A (010)-oriented surface of Au3 Mg8 Sn2 (space group #65) (thickness t = 13.7 Å) was studied in optB88-vdW, where its E_vac − EF equals 4.45 eV.
The (100) surface of EuAu2Ge2 (space group I4/mmm) (4.4 Å film) was studied in LDA+U+SOC, where its E_vac − EF equals 4.47 eV.
C2 Ti1 V2 (space group #166) was studied in r2SCAN, where its volume per atom equals 10.6 Å³/atom.
A (001) thin film of Mg1 Ni1 Sc1 (slab thickness of about 8 Å, indexed in the ordered cell, Mg atoms nearest the surface replaced with Zn) was studied in r2SCAN, where its calculated VBM–CBM gap equals 0.00 eV.
A (110) thin film of Co5 Ir4 (parent-cubic {100} orientation, with a thickness of about 11 Å) was studied in PBEsol, where its lattice parameter along the a axis equals 3.612 angstrom, its cell parameter along the b axis equals 10.96 angstrom, its ⟨dNN⟩ equals 2.494 angstrom and its z_max − z_min of the atomic positions equals 9.079 angstrom.
A (110)-oriented surface of Ge2 Si1 Sn1 (space group #44) (H-passivated thin film, t = 11.8 Å) was studied in HSE06, where its ionisation energy equals 4.81 eV.
Li2V2Os2SnPb (space group P-4m2) was studied in HSE06, where its calculated VBM–CBM gap equals 0.70 eV.
Within PET-OMat-S+D3(BJ) (machine-learned potential), neutral interstitial Li (Li_i) in Be1 Hg1 Te4 Zn2 (space group #82) (32-atom simulation cell, with respect to the elemental phases) is found to have an energy of formation of -0.49 eV.
F1 H4 Mn1 O5 P1 (space group #2) was studied in MGGAC, where its maximum local spin moment equals 4.630 Bohr magnetons.
Within BLYP, Ba2Pd6SiP (space group R-3m) is found to have a D(E) averaged from about 0.4 eV below to about 0.4 eV above EF of 0.352 states/eV per atom.
As2 Cd1 Si1 (space group #115) was studied in optB86b-vdW, where its D(E) averaged from about 0.4 eV below to about 0.4 eV above EF equals 0.174 states/eV per atom.
Bi2 Ce1 Li3 (space group #164) was studied in HSE06, where its calculated VBM–CBM gap equals 0.22 eV.